GGA-PBEsol run on ZrTiO4 (space group Cm) finished: minimum distance from Ti to its nearest neighbors = 1.774 Å, first-shell Ti bond distance (max.) = 2.188 Å